Within G0W0@HSE06 with spin-orbit coupling, rhombohedral PbY2Te (R-3m, No. 166) (start: HSE06) is found to have a margin of the class by G0W0 of 0.14 eV and an inversion energy by G0W0 (negative if inverted) of -0.14 eV.
ikunolite (Bi4S3) (R-3m, No. 166) was studied in G0W0@HSE06 with spin-orbit coupling, where its margin of the class by G0W0 equals 0.14 eV.
Within G0W0@HSE06 with spin-orbit coupling, rhombohedral TaS (R-3m, No. 166) is found to have a margin of the class by G0W0 of 0.19 eV.